Simulation summary

1. amorphous In-Ga-Zn oxide (In:Ga:Zn = 2:1:2), O atom (bonded to 2 In and 2 Zn; 3.92 Å from the defect) at interstitial H (charge +1; as a hydroxyl; nearest metals Zn at 2.4 Å, In at 2.5 Å, Ga at 2.5 Å, Ga at 2.5 Å and Zn at 2.6 Å): r²SCAN (remark: such values missed their lab check; a learned potential made the glass) ¹⁷O quadrupole coupling C_Q (eQV_zz/h) -1.59 MHz, asymmetry ηQ of the quadrupole coupling tensor 0.83
2. P42/nmc tetragonal HfO2 containing 6.25% tellurium on the metal sites, stress-free, one quasi-random Hf30Te2O64 cell: r2SCAN+rVV10 (remark: not checked against measurements; the tetragonal cell is distorted, and is tetragonal only on average) smallest pseudocubic lattice constant 5.080 angstrom, second-longest pseudocubic lattice parameter 5.088 angstrom, maximum pseudocubic lattice parameter 5.199 angstrom
3. alpha-quartz SiO2 (space group P3221, No. 154), Ge(Si)–H(i), charge +1, atom: Si with 4 O at 1.58 to 1.73 Å, 2.3 Å from the defect: PBEsol ΔSCF on r2SCAN geometries (remark: such values missed their lab check; the frozen core may make Si's shifts 10 to 20% too large) EB(Si 2p) − EB(Si 2p, perfect crystal) 1.55 eV
4. ordered In0.75Al0.25As (space group P-43m, No. 215), point defect Cl(As), an ordered alloy, with the pure elements as reservoirs: HSE (remark: not checked against measurements) formation energy with the Fermi level at midgap -0.23 eV, preferred defect charge q with the electron chemical potential at mid-gap 2 e, formation energy at the VBM for charge state +2 -1.26 eV, formation energy at the VBM for charge state 0 0.65 eV
5. amorphous indium gallium zinc oxide with an atomic ratio of In:Ga:Zn = 1:4:1, O atom (bonded to 2 Ga and 1 Zn; 3.47 Å from the defect) at an O vacancy holding one H (charge -1; as H on metal; the missing O was bonded to 3 Ga; nearest metals Ga at 1.8 Å, Ga at 2.2 Å, Ga at 2.4 Å, Ga at 2.8 Å and Zn at 3.2 Å): LAK on r2SCAN geometries (remark: such values missed their lab check; a learned potential made the glass; it may ionize in a larger cell; metals trap two of the electrons, and in HSE06 such forms are almost never as stable as charge +1) ¹⁷O quadrupole coupling C_Q (eQV_zz/h) 4.77 MHz
6. wurtzite AlN (space group P63mc), interstitial C, net spin 0 μB at charge +4 and 1 μB at charge +3: r²SCAN (remark: one charge is never the lowest (negative U); the same atoms are lower as another defect; an unsure charge correction) mass-weighted lattice relaxation ΔQ between the +4 and +3 charge states 1.55 amu^½ Å, maximum atomic displacement between charge states +4 and +3 0.21 angstrom
7. gas-phase dissociation PhOMe → OPh + CH3, parent molecule: anisole: ωB97M-V//ωB97X-D3(BJ) (remark: not checked against measurements) dissociation energy at 0 K 2.73 eV
8. TiSi2 (space group Fddd, No. 70), suspended (001)-oriented film, 1.49 nm in thickness,, with a the shortest axis and c the longest, 7 atomic layers, 300 K, current along [1-10]: RPBE on rescaled r2SCAN geometries (remark: not checked against measurements) conductance per unit width in the ballistic limit 7.18 G₀/nm, G_ballistic/A 0.369 ×10¹⁵ S/m², conductance per unit cross section relative to bulk in the ballistic limit 0.603, electrical conductivity normalized to the bulk value for the same constant relaxation time 0.364
9. (111)[1-10] symmetrical tilt grain boundary in SnO2 with the rutile structure: r²SCAN (remark: not checked against measurements) W_sep referenced to bulk-cut surfaces after relaxation 3.23 J m⁻², energy per unit area to cleave the defect-free crystal along the boundary planes 4.26 J m⁻²
10. clean (111) surface of copper, reaction [C2H5S]* + Ru(tmm)(CO)3 → [C2H5S]Ru(tmm)(CO)2* + CO (Ru(tmm)(CO)3 = tricarbonyl(trimethylenemethane)ruthenium) at a full inhibitor layer of ethanethiol (bound by EtSH → C2H5S* + ½ H2; 6.1 per nm²), less one molecule per cell,, 1.48 nm² cell, gas at 10 Pa: transition-state theory on rev-vdW-DF2//r2SCAN+rVV10 (remark: not checked against measurements; from a constrained structure, not a true saddle; with estimated vibrations) activation energy of the reaction from the adsorbed state, from the local Arrhenius slope at 250 °C 2.05 eV, log k (base 10, k in s⁻¹) for the surface reaction from the adsorbed state at 250 °C -6.8, log10 of the reverse rate constant in s⁻¹ at 250 °C 7.3, log10 of the reactive uptake coefficient at 250 °C -21.2
11. monoclinic (P21/c) HfO2 with La on 12.5% of the cation sites, Ti on 6.25% of the cation sites and compensating vacancies on 3.12% of the O sites, stress-free, one quasi-random Hf26La4Ti2O62 cell: GGA-PBEsol (remark: not checked against measurements) smallest pseudocubic lattice constant 5.145 angstrom, second-longest pseudocubic lattice parameter 5.198 angstrom, maximum pseudocubic lattice parameter 5.322 angstrom
12. MoH2Cp2 adsorbed on Si-terminated hexagonal MoSi2(10-11): rev-vdW-DF2 (remark: this method missed its lab check) adsorption energy ΔE_ads (exothermic negative) -1.24 eV, formation energy relative to Mo(s), CH4(g) and H2(g) 10.55 eV
13. clean TiN(100), surface Ti atom (bonded to 5 N, and to S of the adsorbate; 0.1 Å below the adsorbate-free surface's top heavy atom) beside intact adsorbed BuSH, coverage 0.86 per nm²: r2SCAN ΔSCF on r2SCAN+rVV10 geometries (remark: its lab check passed, but had no case like this; its calibration, in a metal, may not carry over) Ti 2p3/2 core-level binding energy relative to EF (calibrated against one experimental peak) 454.81 eV
14. electron-induced dipolar dissociation of gaseous CH2FCF2 into H⁻ and C2HF3⁺, parent molecule: 1,1,2-trifluoroethyl radical: r2SCAN-D4//ωB97X-D3(BJ) (remark: not checked against measurements) minimum energy thermochemically required for the reaction at 0 K 10.94 eV
15. Ga/Nb co-substituted Pca2₁ ZrO2 (Ga on 6.25% of cation sites, Nb on 6.25% of cation sites), stress-free, one quasi-random Zr28Ga2Nb2O64 cell, uniform polarization reversal with the polar and spacer layers swapping roles: r²SCAN (remark: not checked against measurements) energy difference between the reversed and initial states at fixed dopant positions 8.2 meV per formula unit, c-axis spontaneous polarization, half the polarization change on switching 44.8 μC/cm2
16. pristine tungsten (110) substrate, O atom (bonded to C, and to W of the surface) of intact adsorbed CO, coverage 0.88 per nm²: r2SCAN+rVV10 length of the O–C bond 1.26 angstrom, adsorbate–surface O–W bond length 2.20 angstrom, vertical distance above the highest heavy atom of the adsorbate-free surface 2.2 angstrom
17. amorphous Si3N4 with 4.3×10¹⁴ cm⁻² NH2 and 4.3×10¹⁴ cm⁻² NH, (1-ethyl-1,4-cyclohexadiene)(ethylbenzene)ruthenium adsorbed on a full inhibitor layer of acetic acid (bound by AcOH + NH2* → C2H3O2* + NH3; 4.3 per nm²), less one molecule per cell,, 1.16 nm² cell: transition-state theory on r2SCAN+rVV10 (remark: not checked against measurements; crowded by its periodic images; one patch of a glass that a learned potential made; the slab has a lower form; with estimated vibrations) Arrhenius Ea for molecular desorption at 250 °C 0.91 eV, log₁₀ of the Arrhenius prefactor for desorption of the intact molecule, in s⁻¹, at 250 °C 19.1, log10(k_des/s⁻¹) for molecular desorption at 150 °C 8.2, log10(k_des/s⁻¹) for molecular desorption at 250 °C 10.3, log10(k_des/s⁻¹) for molecular desorption at 350 °C 11.7
18. amorphous SiO2 with one OH group per six Si atoms (Si36O75H6 model), reaction Si-O + HF → Si-F + H-O of one molecule with one Si-O bond, at one 1.61 Å bond picked as typical, with the attacked Si bonded to 4 O, and the leaving O to 2 Si at an angle of 156° to the bond: r2SCAN+rVV10 (remark: the glass is a bond-switching model) ΔE_ZPE (free gas + empty glass → pre-reactive complex) 0.08 eV
19. polar orthorhombic HfO2 (space group 29) with cation-site Be at 9.38% and compensating O vacancies on 4.69% of the O sublattice, stress-free, one quasi-random Hf29Be3O61 cell: HSE (remark: the polar phase is strongly distorted; a more distorted form of the stress-free polar phase is lower) mean static dielectric constant at fixed strain 22.1, low-frequency dielectric constant along [100], the long axis, at constant strain 18.8, low-frequency dielectric constant along [010], clamped cell 22.0, κ along the polar axis c (static, fixed strain) 25.5
20. reaction chain-C6* → 2 CCC* on Si-terminated IrSi(011) (axes b < a < c), chain-C6: a chain of bare carbon atoms: harmonic transition-state theory on rev-vdW-DF2 (remark: this method missed its lab check on barriers) decadic logarithm of the forward rate coefficient in s⁻¹ at 200 °C 1.1, decadic logarithm of the forward rate coefficient in s⁻¹ at 300 °C 3.0, decadic logarithm of the forward rate coefficient in s⁻¹ at 400 °C 4.4, common logarithm of the rate constant of the back reaction in s⁻¹ per site, at 300 °C and unit coverages 9.0
21. C/Ir(111) (single adatom): r2SCAN+rVV10 (remark: this method missed its lab check on barriers) lowest hopping diffusion barrier 0.751 eV
22. amorphous Si40C44H60 (SiC:H, [H] = 42 at.%), one N2 molecule, at one cell's bottleneck, in a ring of 12 Si and 12 C atoms, centred 1.37 Å from the nearest atom of the undisturbed glass, closest contact N to H 2.19 Å: r2SCAN+rVV10 (remark: the glass is a bond-switching model) hop distance over the barrier 4.5 angstrom, maximum net displacement of a glass atom in the jump over the barrier 0.5 angstrom, migration energy Em for that individual jump from its shallower side, computed with coarser settings 1.20 eV, activation energy for that single hop out of the deeper well (coarser computational settings) 1.88 eV
23. amorphous InGaZnO4 with a surface OH density of 6.9 nm⁻², surface Zn atom (bonded to 3 O, and to S of the adsorbate; 3.3 Å below the adsorbate-free surface's top heavy atom) beside reacted H2S (split into SH (on Zn) and H (on O)), coverage 0.86 per nm²: r2SCAN on r2SCAN+rVV10 geometries (remark: one small patch, and a learned potential made the glass; the surface is metastable, as it has a lower form; other products may be lower) ground-state QTAIM charge of Zn 1.17 e, final-state partial charge on Zn from Bader analysis, including the charge of the core hole 1.73 e
24. CaCu4In (space group F-43m, No. 216): LAK (remark: not checked against measurements) product of bulk resistivity and electron mean free path, ρ₀λ, for constant mean free path 11.9 ×10⁻¹⁶ Ω m²